Computed values

HSE06 predicts that ordered LaSe1.75S0.25 (P1, triclinic) has a mixing energy relative to LaSe2 and LaS2 in the P21/c structure of 1.473 meV per atom. r2SCANh gives ordered LaSe0.75S1.25 (P1, triclinic) (remark: doubtful: it includes the strain energy of another functional's geometry) a mixing energy relative to LaSe2 and LaS2 in the P21/c structure of 12.12 meV per atom.